First-principles data

With transition-state theory on optB88-vdW//r2SCAN+rVV10, we obtain for the reaction Hf(NMe2)4 → Hf(NMe2)3* + NMe2* (Hf(NMe2)4 = tetrakis(dimethylamido)hafnium) at a full inhibitor layer of butylphosphonic acid (bound by BuPO3H2 → PC4H10O3* + ½ H2; 5.4 per nm²) on bare Cu(111) (1.48 nm² cell, gas at 10 Pa) (remark: not checked against measurements; a surface atom is drawn up, over an unknown barrier; from a constrained structure, not a true saddle; its electronic state is in doubt; the final products' energy is unknown; with estimated vibrations) a log10 of the net rate per site in s⁻¹, ignoring competing reactions (150 °C) of -41.9, a log10 of the net rate per site in s⁻¹, ignoring competing reactions (250 °C) of -34.9 and a log10 of the net rate per site in s⁻¹, ignoring competing reactions (350 °C) of -30.2. Calculations on an In atom (bonded to 6 O; 3.26 Å from the defect) at interstitial H (charge -1; as a hydroxyl; nearest metals Ga at 2.5 Å, In at 2.5 Å, Ga at 2.6 Å, Ga at 3.0 Å and Ga at 3.0 Å) in amorphous oxide with a metal composition of In:Ga:Zn = 2:3:1 with HSE06 on r2SCAN geometries (remark: such values missed their lab check, which had only other elements; a learned potential made the glass; it may ionize in a larger cell; metals trap two of the electrons, and in HSE06 such forms are almost never as stable as charge +1) yield a quadrupole coupling C_Q of ¹¹⁵In of 170 MHz. Calculations on wurtzite ZnO doped with 50% Ca on the cation sites (zero stress, single Zn₂₄Ca₂₄O₄₈ SQS, lowest-energy unconstrained switching path found, 48 f.u. reversed) with r2SCAN+rVV10 yield a volume per cation site (at the transition state) of 27.66 Å³, a c/a ratio (at the transition state) of 1.313 and a calculated band gap (at the transition state) of 2.29 eV. Calculations on an O atom (bonded to 1 In, 2 Ga and 1 Zn; 3.13 Å from the defect) at an O vacancy (charge +2; the missing O was bonded to 3 In; nearest metals In at 2.2 Å, In at 2.3 Å, In at 2.4 Å, Zn at 2.8 Å and Ga at 3.4 Å) in InGaZnO₄ quenched into the amorphous state at 3 K ps⁻¹ with DFT (r2SCAN) (remark: such values missed their lab check; a learned potential made the glass; includes a lasting rearrangement of the glass) yield a quadrupole coupling C_Q of ¹⁷O of -2.05 MHz and a field-gradient asymmetry η of 0.57. With r2SCAN-D4/SMD//B3LYP-D4, we obtain for the aqueous reaction of [Ga(OH)₃-NH₂]⁻, a cluster representing GaN in basic solution, with OH⁻ to cleave the Ga-N bond (hydrolytic pathway, 1 M etchant, 3 added explicit waters) (remark: this method missed its lab check; the change with temperature is unreliable; continuum solvation is poor at so high a charge; the metal has fewer neighbors than in many solids, so may react far more easily than its film; the metal may hold too few waters; ωB97M-V's barriers on metals are below measured ones) a log10 of the Eyring rate per bond in s⁻¹ (80 °C, 1 mol/L of etchant) of 10.1. With r2SCAN on r2SCAN+rVV10 geometries, we obtain for a surface N atom (bonded to H and Si, and to Zr of the adsorbate; accepting an H bond from N; 0.1 Å above the adsorbate-free surface's top heavy atom) beside the adsorbed product of the step N-H* + Zr(NMe2)4 → N-Zr(NMe2)3* + HNMe2 on β-Si₃N₄(0001) (6.0 NH₂/nm², 6.0 NH/nm²) (adsorbed at an areal density of 0.67/nm²) (remark: the product may have lower forms) a Bader charge of N (ground state) of -1.80 e and a Bader charge of N (with the core hole, counting its charge) of -1.48 e. With rev-vdW-DF2, we obtain for the CCC adsorbate on Mo(110) a net Bader charge on the adsorbate of -1.90 e, a work function change on adsorption (one adsorbate per 1.12 nm²) of 0.16 eV and a highest harmonic wavenumber of the adsorbate of 1299 cm-1. With r2SCAN ΔSCF on r2SCAN+rVV10 geometries, we obtain for a C atom (in C6H16HfN2; bonded to 2 H, N and C; one of 2 alike) of the adsorbed product of the step O-H* + O-Hf(NEtMe)3* → (O)2Hf(NEtMe)2* + HNEtMe (earlier: Hf(NEtMe)4 binds at O-H and loses NEtMe as HNEtMe) on amorphous SiO₂ with a surface OH density of 4.1 nm⁻² (adsorbed at an areal density of 0.69/nm²) (remark: not checked against measurements; one small patch, and a learned potential made the glass; the surface is metastable, as it has a lower form; the product may have lower forms) a core-level C 1s binding-energy shift (relative to C bonded to 2 H, N and C in gaseous Hf(NEtMe)4) of 0.20 eV, an initial-state part of the C 1s shift (relative to C bonded to 2 H, N and C in gaseous Hf(NEtMe)4) of 0.62 eV and a final-state (screening) part of the C 1s shift (relative to C bonded to 2 H, N and C in gaseous Hf(NEtMe)4) of -0.42 eV. Calculations on gaseous Ni(PF3)3⁺ (doublet, cation of: tris(trifluorophosphine)nickel) with ωB97X-D3(BJ) yield a Hirshfeld charge on the Ni atom of 0.06 e, a least positive Hirshfeld charge on one trifluorophosphine ligand of 0.29 e, a most positive Hirshfeld charge on one trifluorophosphine ligand of 0.33 e, a Hirshfeld spin population on the Ni atom of 0.87 and a Hirshfeld spin population on each trifluorophosphine ligand of 0.04. With transition-state theory on rev-vdW-DF2//r2SCAN+rVV10, we obtain for the ligand transfer F* + BBr3 → Br* + BFBr2, which hands Br to a top Hf atom (originally bonded to 5 F and 3 O) on surface-fluorinated monoclinic HfO₂(1̄11) (F coverage: 18.3 atoms/nm²) (lateral cell area of 1.31 nm²) (remark: r2SCAN+rVV10 missed its lab check on barriers; a lower path may exist; a surface atom is also pulled from its site; the starting site has a lower form; the surface is metastable, as it has a lower form) a log10 of the rate of crossing the barrier in s⁻¹ (from the gas at 1 Torr, per free site, 150 °C) of -4.7, a log10 of the rate of crossing the barrier in s⁻¹ (from the gas at 1 Torr, per free site, 250 °C) of -3.6, a log10 of the rate of crossing the barrier in s⁻¹ (from the gas at 1 Torr, per free site, 350 °C) of -2.9, a log10 of the rate constant of crossing the barrier in s⁻¹ (from the adsorbed state, 150 °C) of 3.5, a log10 of the rate constant of crossing the barrier in s⁻¹ (from the adsorbed state, 250 °C) of 5.2 and a log10 of the rate constant of crossing the barrier in s⁻¹ (from the adsorbed state, 350 °C) of 6.3. Calculations on the gas-phase reaction C6H5NH2 + cyclo[CH2SiH2CH2SiH2] → C6H5NHSiH2CH2SiH2CH3 (second reactant: a molecular model of a carbosilane ring of two Si; surface modeled: a low-k organosilicate) with ωB97X-D3(BJ) yield a Hirshfeld charge on the Si at the reaction site in the product of 0.37 e. Calculations on Hf(NH)Cl₄ adsorbed on the Hf/N termination of HfN(100) with rev-vdW-DF2 (remark: the program warned about an electronic state) yield a N-H bond length within the adsorbate of 1.02 Å. With r2SCAN+rVV10, we obtain for layered hexagonal (held flat) GaN with Sc on 16.7% of the cation sites (clamped to the wurtzite phase's (0001) plane at -3% biaxial strain, one quasi-random Ga40Sc8N48 cell) (remark: the same calculation in HSE06 missed its lab check) a calculated band gap (counting any defect levels) of 1.95 eV. Calculations on neutral Si–O bond hydrolysis in Si(OSiH₃)₂(OH)–OSiH₃ (SiO₂ cluster model) in water (associative pathway in pure water, 3 extra explicit H2O) with PBE0-D3(BJ)/SMD//B3LYP-D4 (remark: this method missed its lab check) yield a Gibbs energy barrier at 25 °C (largest rise from the reactants or any minimum reached first) of 79.7 kJ/mol and a log10 of the Eyring rate per bond in s⁻¹ (25 °C, in pure water) of -1.2. Calculations on the nearest metal to an H on metal at an O vacancy holding one H (charge +1) in amorphous In-Zn-O with In:Zn = 1:5 with HSE06 ΔSCF on r2SCAN geometries (remark: not checked against measurements; a learned potential made the glass; some sites include a lasting rearrangement of the glass) yield a scatter (1σ) of the core-level Zn 2p binding-energy shift (over 5 sites where that is Zn) of 0.18 eV. Calculations on the gas-phase reaction NH3 → NH2 + H with a collision-limit estimate on CCSD(T)//PBE0-D3(BJ) with Lindemann falloff (remark: not checked against measurements) yield a log10 of an upper bound on the rate constant in s⁻¹ (300 °C, in 100 Pa of N2) of -29.4.